Simulation summary

We ran r2SCAN on interstitial Ni at the C core of the basal 90° Shockley partial in SiC in P63mc (4H polytype, Burgers vector 1/3⟨1-100⟩, line along ⟨11-20⟩, glide plane (0001), core structure: glide set, with the single-period reconstruction, one defect per 12.3 Å of line) and found that its nearest-neighbor distance of Ni in bulk, q = 0 is 1.98 Å, its net charge on the nickel atom from Löwdin population analysis, for the bulk defect with total charge 0 is 0.68 e and its relaxation volume Ω_rel in the bulk for charge state 0 is 8.6 Å^3.

When a nearest-neighbor C_{B}–Mg_{B} pair in c-boron nitride (charge 0, atom: Mg with 4 N at 1.81 to 1.84 Å, part of the defect) is calculated with r2SCAN, the net Bader charge on Mg in the ground state is 1.55 e.

When TiCl4 on unpassivated, bare Ag(111) (coverage 0.87 × 10¹⁴ cm⁻², molecular state) is calculated with vdW-DF2 (remark: the same calculation in r2SCAN+rVV10 missed its lab check), the binding energy to the surface (negative if bound) is -0.51 eV.

We ran r²SCAN-D4//ωB97X-D3(BJ) on the gas-phase ion-pair formation e⁻ + SeMe(NEt2) → SeMe⁻ + NEt2⁺ (rearranged) + e⁻ (remark: not checked against measurements) and found that its thermochemical onset at 0 K is 5.38 eV.

We ran RPBE on rescaled r²SCAN geometries on a self-supporting film (orientation (001), thickness 1.07 nm) of titanium disilicide in Fddd, no. 70 (a < b < c setting, 5 atomic layers thick, ordered Cl adlayer on the top surface at 5.1 atoms/nm², T = 300 K, transport along [1-10]) (remark: not checked against measurements) and found that its ballistic conductance per unit width for a Fermi level shift of -0.2 eV is 6.18 G₀/nm, its ballistic conductance per unit width for a Fermi level shift of -0.1 eV is 5.10 G₀/nm, its ballistic conductance per unit width for a Fermi level shift of +0.1 eV is 5.07 G₀/nm and its ballistic conductance per unit width for a Fermi level shift of +0.2 eV is 6.05 G₀/nm.

When CH3OH* → CH3O* + H* on Ru(10-15) precovered with 0.6 cymene nm⁻² (1.69 nm² cell, cymene: p-cymene) is calculated with rev-vdW-DF2 (remark: this method missed its lab check on clean surfaces' barriers; the search may have missed a lower arrangement of the layer; the clean surface's cell may differ in width), the transition-state energy relative to that on the clean surface, both referenced to the gas phase is 0.21 eV.

When an In atom (bonded to 5 O; 3.78 Å from the defect) at an O vacancy with one H 2.4 Å away (charge -1; as H on metal; the missing O was bonded to 2 Ga and 1 Zn; the metals nearest to the vacant site are Zn at 1.4 Å, Ga at 1.4 Å, Ga at 2.0 Å, Zn at 3.4 Å and Zn at 3.7 Å) in amorphous InGaZnO4 (cooled at 3 K/ps) is calculated with LAK on r²SCAN geometries (remark: such values missed their lab check, which had only other elements; a learned potential made the glass; it may ionize in a larger cell; metals trap two of the electrons, and in HSE06 such forms are almost never as stable as charge +1), the ¹¹⁵In quadrupolar coupling constant C_Q is -135 MHz.

When N-on-O substitutional defect near the amorphous Al2O3/amorphous InGaZn4O7 heterointerface (2.2 Å deep in a-InGaZn4O7, measured from interface 1) is calculated with HSE06 (remark: one site in one model; shallow levels aren't counted; includes a wider rearrangement of the stack; a more oxidized form may be more stable), the stable charge state q at EF = EV (amorphous InGaZn4O7) is 5 e and the q(EF = E_CBM), a-InGaZn4O7 is -1 e.

When a nearest-neighbor Sc_{Hf}–V_{O} pair in baddeleyite-type hafnium dioxide (at the O site with 3 Hf neighbors (average distance 2.08 Å), spin moment 1 μB in the 0 charge state and 0 μB in the -1 charge state, with the -1 charge state in a metastable structure) is calculated with HSE06 (remark: such values missed their lab check), the ΔE_rel at q = 0, initial geometry q = -1 is 1.01 eV, the mean number of phonons emitted (Huang–Rhys factor) on relaxing in charge state 0 from the charge -1 geometry is 28, the effective phonon energy at charge 0, 0/-1 configuration coordinate is 29 meV, the ΔE_rel at q = -1, initial geometry q = 0 is 0.94 eV, the mean number of phonons emitted (Huang–Rhys factor) on relaxing in charge state -1 from the charge 0 geometry is 27 and the effective phonon energy at charge -1, 0/-1 configuration coordinate is 28 meV.

We ran r²SCAN+rVV10 on Re adatom on freestanding h-BN (monolayer) with a Stone-Wales bond-rotation defect (remark: not checked against measurements) and found that its out-of-plane diffusion barrier across the sheet from the top side, from the landing site is 2.97 eV and its out-of-plane diffusion barrier across the sheet from the bottom side, from the landing site is 2.97 eV.

When Ag at the Σ5 (310)[001] symmetric tilt grain boundary in fcc Ir (substituting for Ir 1.8 Å from the boundary plane, one solute atom per 0.94 nm²) is calculated with r2SCAN (remark: this method missed its lab check), the segregation energy ΔE_seg from a bulk Ir substitutional site (negative if bound) is -0.09 eV.

We ran LAK on r²SCAN geometries on an In atom (bonded to 6 O at 2.08 to 2.23 Å) in amorphous In-Zn-O with In:Zn = 5:1 (defect-free, melt-quenched sample 3) (remark: such values missed their lab check, which had only other elements; a learned potential made the glass) and found that its ¹¹⁵In quadrupolar coupling constant C_Q is 140 MHz.